Simulation summary

formula	system	theory	remark	result
the aqueous reaction H2O + H10O7Si5 (SMILES O[Si]1(O)O[SiH2]O[SiH2]O[SiH2]O[SiH2]O1) → Si(OH)3(OSiH2OSiH2OSiH2OSiH2OH)	undissociated molecules at 1 mol/L in pure water, no explicit solvent	r2SCAN-D4/SMD//B3LYP-D4	checked against only a few measurements	Gibbs free energy of reaction at 25 °C 21.4 kJ/mol
reaction of Mo(O)2(OH)(OMo(O)2(OH)) with NH3 in water to yield Mo(O)2(OH)(NH2) and Mo(O)2(OH)2	purely implicit solvation in pure water, undissociated molecules at 1 M	ωB97M-V/C-PCM//B3LYP-D4	checked against only a few measurements	Gibbs free energy of reaction at 25 °C 2.7 kJ/mol
formation of SiH3Br and SiH2Br(SiH3) from Br2 and SiH2(SiH3)2 in aqueous solution	purely implicit solvation in pure water, undissociated molecules at 1 M	ωB97M-V/C-PCM//B3LYP-D4	checked against only a few measurements	Gibbs free energy of reaction at 25 °C -270.7 kJ/mol
formation of Si(OH)(CH3)3 and SiF3(OH) from Si(CH3)3(OSiF3) and H2O in aqueous solution	purely implicit solvation in pure water, undissociated molecules at 1 M	DLPNO-CCSD(T)/CBS//B3LYP-D4 plus ωB97M-V/SMD solvation	checked against only a few measurements	Gibbs free energy of reaction at 25 °C 12.7 kJ/mol
the aqueous reaction CH3COOH + In(OH)2(OIn(OH)2(H2O))(H2O) → In(OH)2(OC(O)(CH3))(H2O) + In(OH)3(H2O)	undissociated molecules at 1 mol/L in pure water, no explicit solvent	r2SCAN-D4/SMD//B3LYP-D4	checked against only a few measurements	Gibbs free energy of reaction at 25 °C 11.6 kJ/mol
aqueous-phase reaction with reactants H3PO4 + Nb(O)(OH)2(ONb(O)(OH)2) and products P(O)(OH)2(ONb(O)(OH)2) + Nb(O)(OH)3	purely implicit solvation in pure water, undissociated molecules at 1 M	r2SCAN-D4/SMD//B3LYP-D4	checked against only a few measurements	Gibbs free energy of reaction at 25 °C 3.5 kJ/mol
reaction between HCl and Y(OH)2(OYF(OH)(H2O))(H2O) in water yielding YFCl(OH)(H2O) and Y(OH)3(H2O)	purely implicit solvation in pure water, undissociated molecules at 1 M	ωB97M-V/C-PCM//B3LYP-D4	checked against only a few measurements	Gibbs free energy of reaction at 25 °C -26.6 kJ/mol
formation of SiH3(NH2) and SiF(OH)(OSiH3)2 from HF and Si(OH)(OSiH3)2(NHSiH3) in aqueous solution	purely implicit solvation in pure water, undissociated molecules at 1 M	r2SCAN-D4/SMD//B3LYP-D4	checked against only a few measurements; the continuum hydrates HF too weakly	Gibbs free energy of reaction at 25 °C -71.9 kJ/mol
formation of SiF2(NH2)(OSiH3) and SiH3(OH) from SiF2(OSiH3)2 and NH3 in aqueous solution	purely implicit solvation in pure water, undissociated molecules at 1 M	DLPNO-CCSD(T)/CBS//B3LYP-D4 plus ωB97M-V/SMD solvation	checked against only a few measurements	Gibbs free energy of reaction at 25 °C 44.4 kJ/mol
formation of PH3 and InBr(OH)2(H2O) from HBr and In(OH)2(PH2)(H2O) in aqueous solution	purely implicit solvation in pure water, undissociated molecules at 1 M	r2SCAN-D4/SMD//B3LYP-D4	checked against only a few measurements	Gibbs free energy of reaction at 25 °C -78.4 kJ/mol
formation of NH3 and InF(OH)2(H2O) from HF and In(OH)2(NH2)(H2O) in aqueous solution	purely implicit solvation in pure water, undissociated molecules at 1 M	PBE0-D3(BJ)/SMD//B3LYP-D4	checked against only a few measurements; the continuum hydrates HF too weakly	Gibbs free energy of reaction at 25 °C -3.6 kJ/mol
reaction of Ge(OH)3(OGe(OH)3) with NH2OH in water to yield Ge(OH)3(ONH2) and Ge(OH)4	purely implicit solvation in pure water, undissociated molecules at 1 M	r2SCAN-D4/SMD//B3LYP-D4	checked against only a few measurements	Gibbs free energy of reaction at 25 °C 5.0 kJ/mol
the aqueous reaction Si(CH3)3(OSiH3) + H2O2 → Si(CH3)3(OOH) + SiH3(OH)	undissociated molecules at 1 mol/L in pure water, no explicit solvent	ωB97M-V/C-PCM//B3LYP-D4	checked against only a few measurements	Gibbs free energy of reaction at 25 °C 21.1 kJ/mol
reaction of Zr(OH)3(OZr(OH)3) with HBr in water to yield ZrBr(OH)3 and Zr(OH)4	purely implicit solvation in pure water, undissociated molecules at 1 M	DLPNO-CCSD(T)/CBS//B3LYP-D4 plus ωB97M-V/SMD solvation	checked against only a few measurements	Gibbs free energy of reaction at 25 °C -33.4 kJ/mol
the aqueous reaction H2O2 + GaCl2(AsH2)(H2O) → H2O + GaCl2(OAsH2)(H2O)	undissociated molecules at 1 mol/L in pure water, no explicit solvent	PBE0-D3(BJ)/SMD//B3LYP-D4	checked against only a few measurements	Gibbs free energy of reaction at 25 °C -294.5 kJ/mol
aqueous reaction CH6O6Si4 (SMILES C[Si]12O[SiH]3O[SiH](O[SiH](O3)O1)O2) + H2O → CH8O7Si4 (SMILES C[Si]1(O)O[SiH]2O[SiH](O)O[SiH](O2)O1)	purely implicit solvation in pure water, undissociated molecules at 1 M	PBE0-D3(BJ)/SMD//B3LYP-D4	checked against only a few measurements	Gibbs free energy of reaction at 25 °C -44.0 kJ/mol
reaction of Hf(NH2)3(NHHf(NH2)3) with HCl in water to yield HfCl(NH2)3 and Hf(NH2)4	purely implicit solvation in pure water, undissociated molecules at 1 M	ωB97M-V/C-PCM//B3LYP-D4	checked against only a few measurements	Gibbs free energy of reaction at 25 °C -106.6 kJ/mol
formation of GeH4 and Ge(OH)2(SiH3)2 from H2O and Ge(OH)(GeH3)(SiH3)2 in aqueous solution	purely implicit solvation in pure water, undissociated molecules at 1 M	ωB97M-V/SMD//B3LYP-D4	checked against only a few measurements	Gibbs free energy of reaction at 25 °C -8.3 kJ/mol; reaction energy (electronic, no ZPE or thermal corrections) 10.2 kJ/mol
aqueous reaction HF + H8O13Si8 (SMILES O[Si]12O[SiH]3O[SiH]4O[SiH]5O[SiH](O3)O[SiH](O[SiH](O5)O[SiH](O4)O1)O2) → H7FO12Si8 (SMILES F[Si]12O[SiH]3O[SiH]4O[SiH]5O[SiH](O3)O[SiH](O[SiH](O5)O[SiH](O4)O1)O2) + H2O	purely implicit solvation in pure water, undissociated molecules at 1 M	PBE0-D3(BJ)/SMD//B3LYP-D4	checked against only a few measurements; the continuum hydrates HF too weakly	Gibbs free energy of reaction at 25 °C -26.7 kJ/mol
formation of B(NH2)3 and B(OH)2(NH2) from B(NH2)2(NHB(OH)(NH2)) and H2O in aqueous solution	purely implicit solvation in pure water, undissociated molecules at 1 M	PBE0-D3(BJ)/SMD//B3LYP-D4	checked against only a few measurements	Gibbs free energy of reaction at 25 °C -38.8 kJ/mol
formation of H2O and SiH(GeH3)2(OGeH3) from H2O2 and SiH(GeH3)3 in aqueous solution	purely implicit solvation in pure water, undissociated molecules at 1 M	DLPNO-CCSD(T)/CBS//B3LYP-D4 plus ωB97M-V/SMD solvation	checked against only a few measurements	Gibbs free energy of reaction at 25 °C -414.5 kJ/mol
the aqueous reaction H2SO4 + Zn(OH)(OZn(OH)(H2O)2)(H2O)2 → Zn(OH)(OS(O)2(OH))(H2O)2 + Zn(OH)2(H2O)2	undissociated molecules at 1 mol/L in pure water, no explicit solvent	r2SCAN-D4/SMD//B3LYP-D4	checked against only a few measurements	Gibbs free energy of reaction at 25 °C -66.7 kJ/mol
formation of H2 and GeH2(OH)(GeH3) from H2O and GeH3(GeH3) in aqueous solution	purely implicit solvation in pure water, undissociated molecules at 1 M	DLPNO-CCSD(T)/CBS//B3LYP-D4 plus ωB97M-V/SMD solvation	checked against only a few measurements	Gibbs free energy of reaction at 25 °C 7.4 kJ/mol
reaction between H3PO4 and Si(OH)3(OSiH3) in aqueous solution giving Si(OH)3(OP(O)(OH)2) and SiH3(OH)	purely implicit solvation in pure water, undissociated molecules at 1 M	LC-ωPBE-D3(BJ)/SMD//B3LYP-D4	checked against only a few measurements	Gibbs free energy of reaction at 25 °C 12.2 kJ/mol
aqueous reaction H2O2 + [Si(OH)3(OGa(OH)3)]⁻ → [Ga(OH)3(OOH)]⁻ + Si(OH)4	purely implicit solvation in pure water, undissociated molecules at 1 M	LC-ωPBE-D3(BJ)/SMD//B3LYP-D4	checked against only a few measurements	Gibbs free energy of reaction at 25 °C 23.6 kJ/mol
formation of SiH3(NH2) and BF(OH)2 from HF and B(OH)2(NHSiH3) in aqueous solution	purely implicit solvation in pure water, undissociated molecules at 1 M	ωB97M-V/SMD//B3LYP-D4	ωB97M-V favors borates' fluorination far too much, to judge by measurements; the continuum hydrates HF too weakly	Gibbs free energy of reaction at 25 °C -40.6 kJ/mol; reaction energy (electronic, no ZPE or thermal corrections) -33.0 kJ/mol
formation of SiF3(NH2) and SiH3(OH) from SiF3(OSiH3) and NH3 in aqueous solution	purely implicit solvation in pure water, undissociated molecules at 1 M	ωB97M-V/C-PCM//B3LYP-D4	checked against only a few measurements	Gibbs free energy of reaction at 25 °C 39.7 kJ/mol
formation of H2O and GeH(GeH3)(SiH3)(OGeH3) from H2O2 and GeH(GeH3)2(SiH3) in aqueous solution	purely implicit solvation in pure water, undissociated molecules at 1 M	ωB97M-V/C-PCM//B3LYP-D4	checked against only a few measurements	Gibbs free energy of reaction at 25 °C -326.5 kJ/mol
reaction between HF and Zn(OH)(OSn(OH)3)(H2O)2 in water yielding SnF(OH)3 and Zn(OH)2(H2O)2	purely implicit solvation in pure water, undissociated molecules at 1 M	ωB97M-V/C-PCM//B3LYP-D4	checked against only a few measurements	Gibbs free energy of reaction at 25 °C -11.2 kJ/mol
formation of GeH4 and Ge(OH)2(GeH3)2 from H2O and Ge(OH)(GeH3)3 in aqueous solution	purely implicit solvation in pure water, undissociated molecules at 1 M	PBE0-D3(BJ)/SMD//B3LYP-D4	checked against only a few measurements	Gibbs free energy of reaction at 25 °C 0.5 kJ/mol
solution-phase reaction H2O + Ta(O)(OH)2(OTa(O)(OH)2) → Ta(O)(OH)3 + Ta(O)(OH)3 (solvent: water)	purely implicit solvation in pure water, undissociated molecules at 1 M	PBE0-D3(BJ)/SMD//B3LYP-D4	checked against only a few measurements	Gibbs free energy of reaction at 25 °C 6.6 kJ/mol
reaction of Sn(OH)3(OSn(OH)3) with H2O2 in water to yield Sn(OH)3(OOH) and Sn(OH)4	purely implicit solvation in pure water, undissociated molecules at 1 M	DLPNO-CCSD(T)/CBS//B3LYP-D4 plus ωB97M-V/SMD solvation	checked against only a few measurements	Gibbs free energy of reaction at 25 °C 12.4 kJ/mol